{"formula": "cubic intermetallic RuAl", "sg": "Pm-3m, cubic", "case": "nitrogen atoms inserted at random interstitial positions, defect-to-lattice-site ratio 6.1:100", "xc": "DFT (PBEsol)", "rms displacement u_rms of atoms from their lattice sites [Å]": 0.14, "largest principal strain against the perfect crystal at equal volume (in any cell, uncertain by up to 2 points) [%]": 1.0, "average number of Al neighbors per interstitial atom": 2, "average number of Ru neighbors per interstitial atom": 4}
{"formula": "cubic Mo3Si (molybdenum silicide)", "sg": "Pm-3n, cubic", "case": "vacancies created by randomly removing Mo atoms, 12.0 defects per 100 lattice sites, i.e. 16% of the Mo sublattice", "xc": "DFT (PBEsol)", "rms displacement u_rms of atoms from their lattice sites [Å]": 0.12, "largest principal strain against the perfect crystal at equal volume (in any cell, uncertain by up to 2 points) [%]": 1.3}
{"formula": "TaSi2", "sg": "P6222", "case": "randomly placed Ta vacancies, 3.2 per 100 lattice sites, or 10% of the Ta sites", "xc": "DFT (PBEsol)", "rms displacement u_rms of atoms from their lattice sites [Å]": 0.07, "largest principal strain against the perfect crystal at equal volume (in any cell, uncertain by up to 2 points) [%]": 0.4}
{"formula": "orthorhombic TiSi2 (titanium silicide)", "sg": "Fddd, orthorhombic", "case": "C randomly substituted for Si, 6.2 defects per 100 lattice sites, i.e. 9% of the Si sublattice", "xc": "DFT (PBEsol)", "rms displacement u_rms of atoms from their lattice sites [Å]": 0.22, "largest principal strain against the perfect crystal at equal volume (in any cell, uncertain by up to 2 points) [%]": 1.0}
{"formula": "cubic NiSi2 (nickel silicide)", "sg": "Fm-3m, cubic", "case": "hydrogen atoms inserted at random interstitial positions, defect-to-lattice-site ratio 2.9:100", "xc": "DFT (PBEsol)", "rms displacement u_rms of atoms from their lattice sites [Å]": 0.04, "largest principal strain against the perfect crystal at equal volume (in any cell, uncertain by up to 2 points) [%]": 0.6, "average number of Si neighbors per interstitial atom": 8, "average number of Ni neighbors per interstitial atom": 5.9}
{"formula": "hexagonal Ti", "sg": "P6_3/mmc, hexagonal", "case": "boron atoms inserted at random interstitial positions, defect-to-lattice-site ratio 6.2:100", "xc": "DFT (PBEsol)", "rms displacement u_rms of atoms from their lattice sites [Å]": 0.20, "largest principal strain against the perfect crystal at equal volume (in any cell, uncertain by up to 2 points) [%]": 1.0, "average number of Ti neighbors per interstitial atom": 6.1}
{"formula": "hexagonal Ru", "sg": "P6_3/mmc, hexagonal", "case": "nitrogen atoms inserted at random interstitial positions, defect-to-lattice-site ratio 3.1:100", "xc": "DFT (PBEsol)", "rms displacement u_rms of atoms from their lattice sites [Å]": 0.06, "largest principal strain against the perfect crystal at equal volume (in any cell, uncertain by up to 2 points) [%]": 0.1, "average number of Ru neighbors per interstitial atom": 6}
{"formula": "tetragonal WSi2 (tungsten silicide)", "sg": "I4/mmm, tetragonal", "case": "C randomly substituted for Si, 5.8 defects per 100 lattice sites, i.e. 9% of the Si sublattice", "xc": "DFT (PBEsol)", "remark": "many defects may have changed form on relaxing; some light atoms bonded to each other", "rms displacement u_rms of atoms from their lattice sites [Å]": 0.19, "largest principal strain against the perfect crystal at equal volume (in any cell, uncertain by up to 2 points) [%]": 1.6}
{"formula": "cubic intermetallic Mo3Al", "sg": "Pm-3n, cubic", "case": "vacancies created by randomly removing Mo atoms, 12.0 defects per 100 lattice sites, i.e. 16% of the Mo sublattice", "xc": "DFT (PBEsol)", "rms displacement u_rms of atoms from their lattice sites [Å]": 0.12, "largest principal strain against the perfect crystal at equal volume (in any cell, uncertain by up to 2 points) [%]": 0.7}